Simulation summary

formula	system	theory	remark	transition level above valence band of 4H-SiC (+1/0) [eV]	transition level below conduction band of 4H-SiC (+1/0) [eV]	transition level above valence band of amorphous SiO2 (+1/0) [eV]	transition level below conduction band of amorphous SiO2 (+1/0) [eV]
C atom in an interstitial position near the boundary between nitrided SiO2 and 4H-SiC polar faces	0.6 Å into the amorphous SiO2 from interface 2, the C face, (000-1), of 4H-SiC against nitrided SiO2, bonded to 1 N + 1 O + 1 Si at charge +2, bonded to 1 N + 1 O + 2 Si at charge -2	hybrid DFT (HSE06)	one site in one model; one charge is only metastable; includes a wider rearrangement of the stack; its depth differs with its charge; this method missed its lab check	-0.58	3.72	1.69	5.78